Computed values

* ordered MoS₁.₅Se₀.₅ (P2₁/m, No. 11): PET-MAD-S 1.6+D3(BJ) (machine-learned potential) energy difference ΔE with respect to the Pmm2 ordered configuration 0.721 meV/atom
* InGaAsSb (P222₁, No. 17): PBE energy difference ΔE with respect to the Pmm2 ordered configuration 0.615 meV/atom
* KLaTi₂O₆ (Fm3̄m, No. 225): BLYP energy difference ΔE with respect to the Pmm2 ordered configuration 54.87 meV/atom
* Sc2InGaN4 (C2): r2SCAN (remark: doubtful: it includes the strain energy of another functional's geometry) energy difference ΔE with respect to the Pmm2 ordered configuration 0.944 meV/atom
* Pb₂ZrSnO₆ (I4mm, No. 107): PBEsol energy difference ΔE with respect to the Pmm2 ordered configuration -14.45 meV/atom
* ordered W₀.₅Mo₁.₅N (P4̄m2, No. 115), P4̄m2-ordered, unlike-pair fraction 50%: PBE (remark: doubtful: it includes the strain energy of another functional's geometry) energy difference ΔE with respect to the Pmm2 ordered configuration -1.404 meV/atom
* InGaAl₂N₄ (Pm, No. 6): PBE+D3(BJ) (remark: doubtful: it includes the strain energy of another functional's geometry) energy difference ΔE with respect to the Pmm2 ordered configuration 0.820 meV/atom
* Ga₃AlAsP₂Sb (Amm2, No. 38): GFN1-xTB (tight binding) energy difference ΔE with respect to the Pmm2 ordered configuration 1.036 meV/atom
* BaSrZr₂O₆ (Amm2, No. 38): PW91 (remark: doubtful: it includes the strain energy of another functional's geometry) energy difference ΔE with respect to the Pmm2 ordered configuration -1.767 meV/atom
* ordered WS₁.₅Se₀.₅ (Pmn2₁, No. 31): LDA (remark: doubtful: it includes the strain energy of another functional's geometry) energy difference ΔE with respect to the Pmm2 ordered configuration -2.215 meV/atom
* NbW₃S₈ (Cmcm, No. 63): LDA (remark: doubtful: it includes the strain energy of another functional's geometry) energy difference ΔE with respect to the Pmm2 ordered configuration -4.945 meV/atom
* TlGaPAs (I4̄m2, No. 119): r2SCAN+D3(BJ) (remark: doubtful: it includes the strain energy of another functional's geometry) energy difference ΔE with respect to the Pmm2 ordered configuration 1.187 meV/atom
* Pb₂HfSnO₆ (I4mm, No. 107): PBE (remark: doubtful: it includes the strain energy of another functional's geometry) energy difference ΔE with respect to the Pmm2 ordered configuration -11.29 meV/atom
* BaSrTi₂O₆ (Amm2, No. 38): PBEsol energy difference ΔE with respect to the Pmm2 ordered configuration 3.717 meV/atom
* In₃P₂As (Imm2, No. 44): GFN1-xTB (tight binding) energy difference ΔE with respect to the Pmm2 ordered configuration -2.110 meV/atom
* GaAlPBi (P1, No. 1): PBE+D3 (remark: doubtful: it includes the strain energy of another functional's geometry) energy difference ΔE with respect to the Pmm2 ordered configuration 10.42 meV/atom